## reactant complex of the gas-phase reaction Ru(tmm)(CO)2 + Si(NH2)(OSiH3)3 → RuH(NHSi(OSiH3)3)(tmm)(CO)2, singlet; second reactant: a molecular model of an amino group on oxide; surface modeled: silicon oxynitride; tmm: trimethylenemethane
ωB97M-V//ωB97X-D3(BJ) results
remark: not checked against measurements
enthalpy change from the free reactants at 298 K: -118.9 kJ/mol

## pre-reaction complex of the gas-phase protolysis NbF₅ + HN(CH₃)₂ → Nb(N(CH₃)₂)F₄ + HF, spin singlet
PW6B95-D3(BJ)//ωB97X-D3(BJ) results
remark: not checked against measurements
enthalpy change from the free reactants at 298 K: -130.0 kJ/mol

## pre-reaction complex of the gas-phase ligand exchange AlCl₃ + Al(C₂H₅)₃ → Al(C₂H₅)Cl₂ + Al(C₂H₅)₂Cl, spin singlet
PW6B95-D3(BJ)//ωB97X-D3(BJ) results
remark: not checked against measurements
enthalpy change from the free reactants at 298 K: -60.7 kJ/mol

## reaction intermediate of AlF₃ + Al(C₂H₅)₃ → Al(C₂H₅)F₂ + Al(C₂H₅)₂F (ligand exchange, gas phase), total spin 0, having both the existing and the new bonds
r2SCAN-D4//ωB97X-D3(BJ) results
remark: not checked against measurements
enthalpy change from the free reactants at 298 K: -170.3 kJ/mol

## post-reactive complex for TiF₄ + SiH(CH₃)₃ → TiHF₃ + SiF(CH₃)₃ (ligand exchange, gas phase), spin singlet
r2SCAN-D4//ωB97X-D3(BJ) results
remark: not checked against measurements
enthalpy change from the free reactants at 298 K: 15.6 kJ/mol

## the reactant complex of the gas-phase reaction Ru(C2H5)Cp(CO)2 + C6H5OH → Ru(OC6H5)(C2H5)(CO)2 + CpH, singlet; second reactant: a molecular model of a phenolic hydroxyl; surface modeled: an oxidised carbon mask, or a resist
PW6B95-D3(BJ)//ωB97X-D3(BJ) results
remark: not checked against measurements
enthalpy change from the free reactants at 298 K: -30.6 kJ/mol

## post-reactive complex for Rh(CH₂CHCH₂)₃ + Si₂H₆ → RhH(CH₂CHCH₂)₂ + CH₂CHCH₂SiH₂SiH₃ (ligand exchange, gas phase), spin singlet
PBE0-D3(BJ)//ωB97X-D3(BJ) results
remark: not checked against measurements
enthalpy change from the free reactants at 298 K: -30.2 kJ/mol

## pre-reaction complex of the gas-phase ligand exchange MoF₆ + AlI₃ → MoF₅I + AlFI₂, spin singlet
PW6B95-D3(BJ)//ωB97X-D3(BJ) results
remark: not checked against measurements
enthalpy change from the free reactants at 298 K: -41.8 kJ/mol

## the reactant complex of the gas-phase insertion MoO2Br2 + SiF2 → MoO2(SiBrF2)Br, singlet
PBE0-D3(BJ)//ωB97X-D3(BJ) results
remark: not checked against measurements
enthalpy change from the free reactants at 298 K: -28.3 kJ/mol

## reactant complex of the gas-phase abstraction Ru(cymene)(chd) + OH → Ru(cyclo[C(C(CH3)2)CHCHC(CH3)CHCH])(chd) + H2O, doublet; chd: 1,3-cyclohexadiene, cymene: p-cymene
PBE0-D3(BJ)//ωB97X-D3(BJ) results
remark: not checked against measurements
enthalpy change from the free reactants at 298 K: -131.1 kJ/mol

## reactant adduct in the vapor-phase protolysis step In(CH₃)₃ + HCOOH → In(HCOO)(CH₃)₂ + CH₄, spin singlet
ωB97M-V//ωB97X-D3(BJ) results
remark: not checked against measurements
enthalpy change from the free reactants at 298 K: -49.2 kJ/mol

## reactant complex of the gas-phase oxidative addition Mo(CH2CHCH2)Cp(CO) + SiH2Cl2 → MoH(CH2CHCH2)(SiHCl2)Cp(CO), spin singlet
r2SCAN-D4//ωB97X-D3(BJ) results
remark: not checked against measurements
enthalpy change from the free reactants at 298 K: -63.6 kJ/mol

## reaction intermediate of TaBr₅ + AlI₃ → TaBr₄I + AlBrI₂ (ligand exchange, gas phase), total spin 0, having both the existing and the new bonds
r2SCAN-D4//ωB97X-D3(BJ) results
remark: not checked against measurements
enthalpy change from the free reactants at 298 K: -69.2 kJ/mol

## pre-reaction complex of the gas-phase ligand exchange Ti(CH₃)Cl₃ + BH₃ → TiH(CH₃)Cl₂ + BH₂Cl, spin singlet
PBE0-D3(BJ)//ωB97X-D3(BJ) results
remark: not checked against measurements
enthalpy change from the free reactants at 298 K: -154.7 kJ/mol

## reactant-complex minimum on the gas-phase potential energy surface for the oxidative addition Pt(CH₃)₂(CO) + HCl → PtH(CH₃)₂Cl(CO), spin singlet
ωB97M-V//ωB97X-D3(BJ) results
remark: not checked against measurements
enthalpy change from the free reactants at 298 K: -43.5 kJ/mol

## product complex of the gas-phase reaction Si(CH3)2(N(CH3)2)2 + Si(NH2)(OSiH3)3 → Si(CH3)2(N(CH3)2)(NHSi(OSiH3)3) + HN(CH3)2, singlet; second reactant: a molecular model of an amino group on oxide; surface modeled: silicon oxynitride
PBE0-D3(BJ)//ωB97X-D3(BJ) results
remark: not checked against measurements
enthalpy change from the free reactants at 298 K: -63.8 kJ/mol